PBE0-D3(BJ)/SMD//B3LYP-D4 run on the aqueous reaction Si(CH3)3(OSi(CH3)3) + H2O → Si(OH)(CH3)3 + Si(OH)(CH3)3, undissociated molecules at 1 mol/L in pure water, no explicit solvent (remark: checked against only a few measurements) finished: reaction free energy at 25 °C = 6.6 kJ mol⁻¹
PBEsol + Landauer transport run on fcc Ir(111) / Mo-terminated A15 Mo3Al(001) junction, from bottom to top, interface supercell of 15:4 surface cells, strain no more than 1.5%, close-packed rows 14° off those of the crystal before (remark: the same calculation in r2SCAN missed its lab check on sharp joins of pure metals; an idealized interface) finished: resistance-area product = 1.88 fΩ m², mean electron reflectivity seen from the lower Ir = 82.8 %, mean R for electrons entering the interface from the upper Mo₃Al = 40.0 %, area-normalized Landauer conductance = 0.3269 ×10¹⁵ S/m²
scalar-relativistic ωB97M-V run on isolated Sb⁰–Bi⁰ atom pair, most stable electronic state found, E = 0 for the dissociated atoms (remark: not checked against measurements) finished: pair interaction energy at an interatomic distance of 0.4 Å = 9090.8 eV, pair interaction energy at an interatomic distance of 0.45 Å = 6398.9 eV, pair interaction energy at an interatomic distance of 0.5 Å = 4663.8 eV, pair interaction energy at an interatomic distance of 0.6 Å = 2637.0 eV, pair interaction energy at an interatomic distance of 0.7 Å = 1540.8 eV, pair interaction energy at an interatomic distance of 0.8 Å = 940.3 eV
r2SCAN+rVV10 run on barium-doped Hf₀.₅Zr₀.₅O₂ in the polar Pca2_1 phase, Ba on 3.12% of cation sites with compensating V_O on 1.56% of O sites, film orientation (001), -3% biaxial strain, Zr₁₆Hf₁₅BaO₆₃ simulation cell, one quasi-random structure (remark: not checked against measurements) finished: a lattice parameter = 5.114 Å, cell parameter b = 4.891 Å, c = 5.196 Å
PBE0-D3(BJ)//ωB97X-D3(BJ) run on the gas-phase ligand exchange Ni(CH2CHCH2)2 + Si2H6 → NiH(CH2CHCH2) + CH2CHCH2SiH2SiH3 (remark: not checked against measurements) finished: ΔHr(T = 298 K) = 141.0 kJ mol⁻¹
LC-ωPBE-D3(BJ)/SMD//B3LYP-D4 with no outer waters run on [Al(H₂O)₆]3+ + C₅HF₆O₂- = [Al(C₅HF₆O₂)(H₂O)₄]2+ + 2 H₂O (aqueous), ligand, in any protonation state: hexafluoroacetylacetonate (remark: the same calculation in ωB97M-V/SMD missed its lab check; the method's mean absolute error on like measurements is 8.8 log units) finished: binding constant expressed as log10 K at 25 °C = 10.5
HSE06 on r2SCAN geometries run on InGaZnO₄ in the amorphous state, O atom (neighbours Ga at 1.89 Å (which has 4 O), Zn at 1.98 Å (4 O), Zn at 2.07 Å (4 O), In at 2.24 Å (5 O); 3.23 Å from the defect) at an O vacancy (charge +2; the missing O was bonded to 1 In, 1 Ga and 1 Zn; nearest metals Zn at 2.0 Å, Ga at 2.3 Å, In at 2.5 Å, Ga at 3.1 Å and Ga at 3.3 Å) (remark: such values missed their lab check; a learned potential made the glass) finished: electric quadrupole coupling constant C_Q of the O-17 nucleus = -1.94 MHz, EFG asymmetry parameter η = 0.46
DD-PBE0 run on oxygen vacancy (V_O) in amorphous indium zinc oxide with In:Zn = 5:1, 174-atom supercell, sample 1, EF at the CBM, referenced to ½O₂ (remark: a learned potential made the glass; not checked against measurements) finished: sum of the lowest formation energy and the long-range migration barrier, charge +2 = 2.93 eV
ωB97X-D3(BJ) run on gaseous [(CuBr)2]⁻, doublet, rearranged, anion of: copper monobromide dimer finished: Cu–Cu distance = 2.624 Å, Cu-Br distance (min.) = 2.272 Å
vdW-DF2 run on TiCl₄ over Mo(110) half covered by a (2×1) O adlayer in threefold hollows, non-dissociative adsorption, θ = 0.89 nm⁻² (remark: partly dissociated, with a bond stretched by over 18%; at best metastable, as a reacted form is lower in r2SCAN+rVV10) finished: minimum Ti-O distance between adsorbate Ti and surface O = 2.10 Å
harmonic transition-state theory on rev-vdW-DF2 run on reaction WO₂Cl₂* + Si* → WO₂Cl* + SiCl* on the W(110) surface (remark: this method missed its lab check on barriers; a pose with a barely broken bond is lower) finished: log10 of the forward rate constant in s⁻¹ at 200 °C, per site at unit coverages = 6.5, log10 of the forward rate constant in s⁻¹ at 300 °C, per site at unit coverages = 7.6, log10 of the forward rate constant in s⁻¹ at 400 °C, per site at unit coverages = 8.4
r2SCAN+rVV10 run on free-standing (110) slab of polar orthorhombic (Pca21) ZrO₂ with 6 cation layers, polar axis along c, clean surfaces (remark: not checked against measurements) finished: average bond distance in metal layer 1 counting inward from the surface (mean of top and bottom) = 2.075 Å, average bond distance in metal layer 2 counting inward from the surface (mean of top and bottom) = 2.142 Å, average bond distance in metal layer 3 counting inward from the surface (mean of top and bottom) = 2.145 Å
DD-PBE0 on HSE06 geometries run on alpha-quartz silica [P3₂21, #154], selenium substitutional on oxygen, charge +1, spin 1/2, about C1 symmetry, nucleus: Si with 3 O at 1.58 to 1.59 Å and 1 Se at 2.28 Å, 2.28 Å from the atom with the most spin, mean of 2 alike finished: integrated spin magnetization in the atom's Voronoi volume = -0.001 electrons
r2SCAN with HSE06 band edges run on GeSi3 [P-4m2], interstitial Co, an ordered alloy, with the pure elements as reservoirs (remark: a lower state may be missing; not checked against measurements) finished: E_form (EF at midgap) = 1.36 eV, preferred defect charge q with the electron chemical potential at mid-gap = 1 e
HSE06 run on F-decorated O vacancy near the interface of amorphous HfO₂ on amorphous InGaZnO₄, at a depth of 5.7 Å in amorphous HfO₂ from interface 1 (remark: one site in one model; a lower structure may be missing; not checked against measurements) finished: binding energy (positive if bound) relative to interstitial F 5.5 Å into the amorphous HfO₂, Fermi level at the VBM of amorphous InGaZnO₄ = -2.54 eV, E_bind (> 0 if bound) relative to interstitial F 5.5 Å into amorphous HfO₂, EF at mid-gap (a-InGaZnO₄) = 0.08 eV, binding energy (positive if bound) relative to interstitial F 5.5 Å into the amorphous HfO₂, Fermi level at the CBM of amorphous InGaZnO₄ = 1.18 eV
r2SCAN+rVV10//rev-vdW-DF2 run on cyclo[C(CHC)CHCHCHCH]* → CHCHCHCHCCHC* on Ru(101̄1) (remark: not checked against measurements) finished: surface reaction energy ΔE, each adsorbate in its own cell = 0.05 eV
PBE0-D3(BJ)//ωB97X-D3(BJ) run on gas-phase dissociative ionization e⁻ + Pt(CO)2(SMe2) → Pt(CO)(SMe2)⁺ + CO + 2 e⁻ (remark: not checked against measurements) finished: thermodynamic threshold energy at 0 K = 8.73 eV
B2GP-PLYP-D3(BJ)//ωB97X-D3(BJ) run on gaseous MoOS2, name: oxodisulfidomolybdenum (remark: not checked against measurements) finished: IP_ad (cation rearranges during geometry optimization) = 9.06 eV, vertical electron affinity (VEA) = 2.87 eV, EA (adiabatic) = 3.17 eV, vertical photodetachment energy of the anion = 3.58 eV
HSE06 on r2SCAN geometries run on amorphous mixed oxide of indium, gallium and zinc in the atomic proportions 1:4:1, In atom (neighbours O at 2.07, 2.12, 2.15, 2.16 and 2.26 Å; nearest metal Zn at 3.14 Å; 6.0 Å from the defect) at an O vacancy holding one H (charge 0; as H on metal; the missing O was bonded to 1 In, 2 Ga and 1 Zn; nearest metals Ga at 1.8 Å, Zn at 2.1 Å, In at 2.3 Å, Ga at 2.5 Å and Ga at 3.5 Å) (remark: a learned potential made the glass; it may ionize in a larger cell; this form is never the stable one in HSE06) finished: integrated s spin density within the atom's PAW sphere = 0.003 electrons, p-projected spin density integrated over the atomic PAW sphere = 0.000 electrons, d-projected spin population within the atomic PAW sphere = 0.000 electrons
r2SCAN+rVV10 run on OH-terminated amorphous Al₂O₃ (7.2 OH nm⁻²), reaction [CH3S]* + MoCl5 → Cl* + [CH3S]MoCl4 at a full inhibitor layer of methanethiol (bound by MeSH + OH* → CH3S* + H2O; 4.5 per nm²), less one molecule per cell,, supercell area of 1.11 nm² (remark: an unconfirmed saddle; one patch of a glass that a learned potential made; the slab has a lower form) finished: net Bader charge of the reacting Al atom at the TS = 2.57 e, net Bader charge of the reacting S atom at the TS = -0.44 e, net Bader charge of the reacting Mo atom at the TS = 2.01 e, net Bader charge of the reacting Cl atom at the TS = -0.65 e
r2SCAN with HSE06 band edges run on ordered Hf₀.₅Zr₀.₅O₂ [P1̄, #2], bismuth substitutional on zirconium, ordered phase of the alloy (remark: a further charge may be stable; this method missed its lab check) finished: maximum stable charge state, q_max = 1 e, lower limit of the stable charge states = -1 e
PBEsol run on cobalt (Co) [Fm3̄m, #225], (111)-oriented surface, 16.0 Å slab model cut between planes separated by 2.00 Å, atomic positions optimized in a (1×1) cell finished: workfunction = 5.2 eV; vs expt.: Co (fcc, Fm-3m): work function 5 eV
optB88-vdW//r2SCAN+rVV10 run on Si(100) (2×1) reconstructed surface with every dimer atom capped by one Cl, reaction B2H6 → B2H5* + H* (opening one of the surface's Si-Si bonds), supercell area of 1.18 nm² (remark: not checked against measurements) finished: adsorbed-product state energy with respect to the isolated reactants = 0.80 eV
HSE06 run on 2H-tungsten disulfide [P6₃/mmc, #194], silicon substitutional on tungsten, each chemical potential set to the energy per atom of the pure element (remark: a hybrid suits this metal reservoir poorly; not checked against measurements) finished: E_form (EF at midgap) = 3.96 eV, preferred defect charge q with the electron chemical potential at mid-gap = -1 e, defect formation energy of the 0 charge state for EF at the valence band edge = 4.40 eV, defect formation energy of the -1 charge state for EF at the valence band edge = 4.76 eV, defect formation energy of the -2 charge state for EF at the valence band edge = 5.61 eV